Simulation summary

Calculations on a free-standing (210) film of 7 cation layers cut from antipolar orthorhombic (Pbca) HfO2 (indexed on a 10.0 × 5.2 × 5.0 Å cell, bare) with r²SCAN+rVV10 (remark: not checked against measurements) yield an effective coordination number (ECN) in cation layer 1, counting from the face with higher E_vac of 4.6, an effective coordination number (ECN) in cation layer 2, counting from the face with higher E_vac of 6.7, an effective coordination number (ECN) in cation layer 3, counting from the face with higher E_vac of 6.8, an effective coordination number (ECN) in cation layer 4, counting from the face with higher E_vac of 6.8, an effective coordination number (ECN) in cation layer 5, counting from the face with higher E_vac of 6.9 and an effective coordination number (ECN) in cation layer 6, counting from the face with higher E_vac of 6.7. Calculations on an isolated slab with 4 metal-atom layers built from bulk non-polar Pbcn ZrO2 in the (010) orientation (5.0 x 5.6 x 5.2 Å reference cell for hkl, uncovered surfaces) with r²SCAN+rVV10 (remark: not checked against measurements; the Pbcn crystal isn't quite a minimum; it may have no barrier to the lower form; only metastable) yield an effective co-ordination number of cation layer 1, counting inwards from each face and averaging the two of 5.0 and an effective co-ordination number of cation layer 2, counting inwards from each face and averaging the two of 5.9. With r²SCAN+rVV10, we obtain for a free-standing Hf0.5Zr0.5O2 slab (parent phase: monoclinic P21/c, orientation: (-111), cation layers: 2) (ordered in alternate Hf and Zr planes, lattice relaxed in the film plane, areas from the initial cut, zero adsorbate coverage) (remark: not checked against measurements) an effective coordination number (ECN) in cation layer 1, counting from the face with higher E_vac of 6.0 and an effective coordination number (ECN) in cation layer 2, counting from the face with higher E_vac of 6.0.